formula; case; functional; remark; surface energy γ [J m-2]
tetragonal lithium yttrium fluoride(101); thickness t = 9.3 Å; HISS; doubtful: it includes the strain energy of another functional's geometry; 1.09